Simulation summary

Calculations on a neutral Cd-on-Sn antisite (CdSn) (site 2 of 2) in Cd2Sn3O8 [C2/m] (26-atom cell, chemical potentials of the pure elements) with DFT-PBE yield an E_form of 5.0 eV.
Calculations on a neutral S-on-Se antisite (SSe) in a sheet of PtSSe (36-atom cell, chemical potentials of the pure elements) with DFT-PBEsol yield an E_form of -0.1 eV.
With DFT-PBEsol, we obtain for a neutral Ni-on-Fe antisite (NiFe) (next to 4 Ni and 8 Pt) in Fe2Pt3Ni3 [P-4m2] (32-atom supercell at -2% equibiaxial strain parallel to (001), pure elements as reservoirs) an E_form of 0.1 eV.
Calculations on a neutral native Ga interstitial (Ga_i) in Pt2In3Ga [P-4m2] (24-atom cell, chemical potentials of the pure elements) with PET-MAD-S 1.6 (machine-learned potential) yield an E_form of 1.2 eV.
With r2SCAN+rVV10, we obtain for a neutral H interstitial in Cu2GaAlO4 [C2/m] (under +2.4% of biaxial strain in the (10-10) plane, 32-atom cell, from the pure elements) (remark: doubtful: it includes the strain energy of another functional's geometry) an E_form of 0.7 eV.
Calculations on the neutral Ba vacancy (VBa) in BaSrNiAsO6 [F-43m] (40-atom cell, chemical potentials of the pure elements) with DFT (LDA) (remark: doubtful: it includes the strain energy of another functional's geometry) yield an E_form of 10.2 eV.
With DFT-r2SCAN, we obtain for a neutral Ge vacancy in Si4GeSn3 [P2] (32-atom cell, from the pure elements) an E_form of 1.9 eV.
Calculations on a neutral Ge-on-Si antisite (GeSi) in SiGe7 [P3m1] (Si-rich environment, 72 atoms per supercell) with PET-OMat-S (machine-learned potential) yield an E_form of -0.1 eV.
Calculations on a neutral Pt-on-Se antisite (PtSe) (next to 3 Hf) in HfPtSe4 [P-3m1] (24-atom cell, chemical potentials of the pure elements) with rev-vdW-DF2 yield an E_form of 1.5 eV.
With DFT-PBEsol, we obtain for the neutral Se vacancy (VSe) in Cu3Se2 [Cm] (Cu-rich environment, 30 atoms per supercell) an E_form of 1.9 eV.
With PBE+D3(BJ), we obtain for a neutral Se interstitial in Sn2SSe3 [Pm] (24-atom cell, from the pure elements) an E_form of 1.2 eV.
Calculations on a neutral native La interstitial (La_i) in LaYNb2O8 [C2] (24-atom cell, chemical potentials of the pure elements) with DFT-PBEsol yield an E_form of 3.4 eV.